Simulation summary

| Formula | System | Functional | Remark | in-plane IR intensity per cell (x + y) [km/mol] |
|---|---|---|---|---|
| (101) surface of α-cristobalite SiO<sub>2</sub> with 4.9 Q³ silanols/nm² | band of the O-H stretch of hydrogen-bonded OH bonded to Si (the higher in wavenumber of 2 such; one mode per cell) at the reacting site after the step O-SiH3* + H2O → O-SiH2(OH)* + H2 (earlier: SiH3(NiPr2) binds at O-H and loses NiPr2 as HNiPr2), A<sub>cell</sub> = 1.6 nm² | DFT-PBEsol | not checked against measurements; the product may have lower forms; rough, from few k-points | 620 |